amorphous In2O3, O atom (neighbours In at 2.09 Å (which has 6 O), In at 2.09 Å (5 O), In at 2.23 Å (5 O); 3.59 Å from the defect) at an O vacancy (charge +2; the missing O was bonded to 3 In; nearest metals In at 2.5 Å, In at 2.9 Å, In at 3.2 Å, In at 3.6 Å and In at 3.8 Å) by r2SCAN ΔSCF (remark: not checked against measurements; a learned potential made the glass; includes a lasting rearrangement of the glass; without the cell's charged background, about 0.2 eV higher per unit of positive charge) -> ΔBE(O 1s) relative to the O mean in the defect-free film -0.34 eV
Ru(0001), with a full layer of H in fcc hollows, O atom (in HO2; bonded to H and O, and to Ru of the surface) of reacted O2 (turned into HO2 (with H from the slab, on Ru)), coverage 0.99 per nm² by r2SCAN ΔSCF on r2SCAN+rVV10 geometries (remark: not checked against measurements; other products may be lower) -> work-function-corrected O 1s binding energy shift vs. O with 2 bonded H neighbours in H2O vapour (Φ of the adsorbate-free surface added) -2.68 eV, initial-state O 1s CLS vs O bonded to 2 H in H2O(g), after adding Φ of the adsorbate-free surface 3.01 eV, relaxation contribution to the O 1s chemical shift relative to O bonded to 2 H in the free H2O molecule, after addition of the adsorbate-free substrate's work function -5.69 eV
amorphous InGaZnO_x (In/Ga/Zn molar ratio 1/3/2), O atom (of a hydroxyl; neighbours Zn at 1.94 Å (which has 4 O), Zn at 1.98 Å (4 O), Zn at 2.16 Å (4 O); H at 0.998 Å; 1.0 Å from the defect) at interstitial H (charge +1; as a hydroxyl; nearest metals Zn at 2.2 Å, Zn at 2.4 Å, Ga at 2.4 Å, Zn at 2.5 Å and Zn at 2.5 Å) by r2SCAN ΔSCF (remark: a learned potential made the glass; without the cell's charged background, about 0.2 eV higher per unit of positive charge) -> ΔBE(O 1s) relative to the O mean in the defect-free film 1.08 eV
orthorhombic Hf0.5Zr0.5O2(100) on amorphous SiO2, O atom (bonded to 2 Hf at 2.10 to 2.31 Å and 2 Zr at 2.13 to 2.25 Å; 2.8 Å into the orthorhombic Hf0.5Zr0.5O2 from the interface) in a stack by r2SCAN ΔSCF on HSE06 geometries (remark: atoms' shifts narrowly missed their lab check; one small model of the interface; the alloy is an ordered stand-in) -> O 1s XPS chemical shift referenced to the mean line in the interior of the orthorhombic Hf0.5Zr0.5O2 0.11 eV